## TiPd5Zn4 (P4/mmm)
r2SCAN meta-GGA results
mean Bader effective charge QB of Ti: 1.34 e
mean Bader effective charge QB of Pd: -0.63 e
mean Bader effective charge QB of Zn: 0.45 e

## LaPt4Au (F-43m)
r2SCAN meta-GGA results
occupation n_5d per La atom: 2.3
centre of gravity of the occupied La 5d states with respect to the Fermi energy: -3.01 eV
occupation n_4f per La atom: 0.2
centre of gravity of the occupied La 4f states with respect to the Fermi energy: -2.23 eV
occupation n_5d per Pt atom: 8.9
centre of gravity of the occupied Pt 5d states with respect to the Fermi energy: -2.93 eV